Computed values

We ran r²SCAN on Fe$_{2}$Se$_{3}$ (Imm2) and found that its ρ$_{calc}$ is 4.73 g/cm^3 and its cohesive energy is 3.70 eV per atom.
When Zn$_{5}$PdCo$_{4}$ (P2$_{1}$) is calculated with r²SCAN, the ρ$_{calc}$ is 8.81 g/cm^3, the formation energy with respect to competing phases is 69 meV atom⁻¹, the cohesive energy is 3.14 eV per atom and the DOS at E$_{F}$ is 0.52 per eV per atom.
When Sc$_{2}$Si$_{5}$Sb$_{3}$ (R$\bar{3}$m) is calculated with r2SCAN+rVV10, the ρ$_{calc}$ is 4.67 g/cm^3, the formation energy with respect to competing phases is 321 meV atom⁻¹, the cohesive energy is 4.22 eV per atom and the DOS at E$_{F}$ is 0.49 per eV per atom.
When Ti$_{2}$O (Pnnm) is calculated with r²SCAN, the ρ$_{calc}$ is 5.12 g/cm^3, the formation energy with respect to competing phases is -31 meV atom⁻¹, the cohesive energy is 6.06 eV per atom and the DOS at E$_{F}$ is 0.36 per eV per atom. Experiment gives Ti2O (hexagonal, P-3m1) a density of 5 g/cm³ (X-ray density).
When In$_{3}$N (P3m1) is calculated with r²SCAN, the ρ$_{calc}$ is 7.02 g/cm^3, the cohesive energy is 3.02 eV per atom and the DOS at E$_{F}$ is 0.24 per eV per atom.
When BiMn$_{2}$Sb (P4mm) is calculated with r²SCAN, the ρ$_{calc}$ is 6.35 g/cm^3, the formation energy with respect to competing phases is 278 meV atom⁻¹, the cohesive energy is 2.68 eV per atom and the DOS at E$_{F}$ is 0.38 per eV per atom.
We ran r²SCAN on AlSi$_{6}$ (C2/c) and found that its ρ$_{calc}$ is 2.33 g/cm^3, its formation energy with respect to competing phases is 40 meV atom⁻¹, its cohesive energy is 4.47 eV per atom and its DOS at E$_{F}$ is 0.08 per eV per atom.
When AlHgSiSb$_{3}$ (P3m1) is calculated with r2SCAN+rVV10, the ρ$_{calc}$ is 6.21 g/cm^3, the formation energy with respect to competing phases is 67 meV atom⁻¹, the cohesive energy is 2.96 eV per atom and the DOS at E$_{F}$ is 0.14 per eV per atom.
We ran r²SCAN on Cs9(CN)2I7 (C2/m) and found that its ρ$_{calc}$ is 4.20 g/cm^3, its formation energy with respect to competing phases is 37 meV atom⁻¹ and its cohesive energy is 3.34 eV per atom.
When SiSe (C2) is calculated with r2SCAN+rVV10, the ρ$_{calc}$ is 3.81 g/cm^3, the formation energy with respect to competing phases is 46 meV atom⁻¹ and the cohesive energy is 4.09 eV per atom.
We ran r²SCAN on Al$_{4}$Ge$_{3}$ (P$\bar{4}$) and found that its ρ$_{calc}$ is 4.06 g/cm^3, its formation energy with respect to competing phases is 28 meV atom⁻¹, its cohesive energy is 3.69 eV per atom and its DOS at E$_{F}$ is 0.22 per eV per atom.
When Ti$_{5}$As$_{2}$ (Pmc2$_{1}$) is calculated with r2SCAN+rVV10, the ρ$_{calc}$ is 5.75 g/cm^3, the formation energy with respect to competing phases is 3 meV atom⁻¹, the cohesive energy is 5.23 eV per atom and the DOS at E$_{F}$ is 0.72 per eV per atom.
We ran r2SCAN+rVV10 on Hg$_{3}$AgLi$_{5}$Sb$_{4}$ (P$\bar{4}$2m) and found that its ρ$_{calc}$ is 7.12 g/cm^3, its cohesive energy is 2.26 eV per atom and its DOS at E$_{F}$ is 0.058 per eV per atom.
We ran r2SCAN+rVV10 on Al$_{2}$FeNiS$_{5}$ (R3m) and found that its ρ$_{calc}$ is 3.58 g/cm^3, its formation energy with respect to competing phases is 28 meV atom⁻¹, its cohesive energy is 4.54 eV per atom and its DOS at E$_{F}$ is 0.09 per eV per atom.
When Al$_{2}$ZnSiN$_{4}$ (Pc) is calculated with r²SCAN, the ρ$_{calc}$ is 4.08 g/cm^3, the formation energy with respect to competing phases is 13 meV atom⁻¹ and the cohesive energy is 5.35 eV per atom.
When K$_{2}$Co$_{3}$(P$_{2}$O$_{7}$)$_{2}$·2H$_{2}$O (P2$_{1}$/c) is calculated with r2SCAN+U, the ρ$_{calc}$ is 3.15 g/cm^3 and the formation energy with respect to competing phases is -7 meV atom⁻¹.
We ran r2SCAN+rVV10 on Bi2SnTe4 (R-3m) and found that its ρ$_{calc}$ is 7.30 g/cm^3, its formation energy with respect to competing phases is -4 meV atom⁻¹ and its cohesive energy is 2.91 eV per atom. As measured, Bi2SnTe4 (R-3m) has a density of 7.49 g/cm³ (trigonal, calculated from lattice parameters).
We ran r2SCAN+rVV10 on BiSbSe$_{4}$ (Cm) and found that its ρ$_{calc}$ is 6.47 g/cm^3, its formation energy with respect to competing phases is 10 meV atom⁻¹ and its cohesive energy is 2.99 eV per atom.
When Sn$_{2}$AuSiAs$_{3}$ (P4/mmm) is calculated with r2SCAN+rVV10, the ρ$_{calc}$ is 7.03 g/cm^3, the formation energy with respect to competing phases is 308 meV atom⁻¹, the cohesive energy is 3.35 eV per atom and the DOS at E$_{F}$ is 0.26 per eV per atom.
When Pd$_{5}$As$_{3}$ (Cmc2$_{1}$) is calculated with r2SCAN+rVV10, the ρ$_{calc}$ is 9.81 g/cm^3, the formation energy with respect to competing phases is 54 meV atom⁻¹, the cohesive energy is 4.25 eV per atom and the DOS at E$_{F}$ is 0.38 per eV per atom.
We ran r²SCAN on HfY$_{3}$SrN$_{5}$ (Immm) and found that its ρ$_{calc}$ is 6.90 g/cm^3, its formation energy with respect to competing phases is 22 meV atom⁻¹ and its cohesive energy is 6.25 eV per atom.
When SnLi$_{2}$Te$_{3}$ (Cmc2$_{1}$) is calculated with r2SCAN+rVV10, the ρ$_{calc}$ is 4.41 g/cm^3, the formation energy with respect to competing phases is 32 meV atom⁻¹ and the cohesive energy is 3.01 eV per atom.
When Tc$_{2}$Bi$_{2}$O$_{7}$ (I$\bar{4}$2d) is calculated with r²SCAN, the ρ$_{calc}$ is 8.34 g/cm^3 and the cohesive energy is 4.88 eV per atom.
When WBaO$_{3}$ (Pm$\bar{3}$m) is calculated with r²SCAN, the ρ$_{calc}$ is 9.21 g/cm^3, the formation energy with respect to competing phases is 145 meV atom⁻¹, the cohesive energy is 6.28 eV per atom and the DOS at E$_{F}$ is 0.27 per eV per atom.